First-principles data

Calculations on the reaction Co(Me-amd)2(g) + 5/4 SiH4(g) → Co(s) + 5/4 [CH3][N]1[SiH]2[N]([CH3])[C]12[CH3](g) + 3/2 CH2NH(g) + 3/2 CH4(g) (Me-amd: N,N'-dimethylacetamidinate) with rev-vdW-DF2 (remark: this method missed its lab check, putting depositions too far uphill) yield a reaction energy without zero-point or thermal corrections of -0.32 eV, a reaction free energy at 200 °C with each gas at 1 bar of -1.68 eV, a reaction free energy at 300 °C with each gas at 1 bar of -1.97 eV and a reaction free energy at 400 °C with each gas at 1 bar of -2.27 eV.
Calculations on one O atom on free-standing graphene with a single C vacancy whose 3 rim atoms are replaced by N (at its landing site) with r2SCAN+rVV10 yield a highest harmonic wavenumber of the guest with the sheet frozen of 955 cm-1, a 2nd highest harmonic vibrational frequency of the guest (sheet fixed) of 378 cm-1 and an ω_harm of the guest (3rd highest mode, frozen sheet) of 240 cm-1.
Calculations on the C_Si–F_C complex in 4H-SiC (4H polytype, charge -3, on the Si site with 4 C at 1.89 to 1.90 Å, atom: F with 1 C at 1.42 Å, part of the defect) with r2SCAN ΔSCF (remark: such values missed their lab check, which had only other elements) yield a F 1s core-level binding energy shift relative to substitutional F on the C site in charge state +1 of -4.23 eV, an initial-state F 1s binding-energy shift with respect to the F_C defect with charge +1 of -4.08 eV and a final-state contribution to the F 1s core-level shift relative to F on the C site in charge state +1 of -0.15 eV.
Calculations on an S atom (bonded to 2 H, and to Zr of the surface; donating an H bond to O) of intact adsorbed H2S on ZrO₂(-111) (monoclinic, clean surface) (coverage = 0.75/nm2) with r2SCAN ΔSCF on r2SCAN+rVV10 geometries (remark: not checked against measurements; at best metastable, as a reacted form is lower) yield a ΔE_B(S 2p3/2) relative to S bound to 2 H in H₂S(g) of -1.44 eV, an initial-state contribution to the sulfur 2p3/2 chemical shift from sulfur with 2 bonded hydrogen neighbours in H₂S vapour of 0.55 eV and a S 2p3/2 final-state shift (screening part only) vs. S bonded to 2 H in H₂S(g) of -1.99 eV.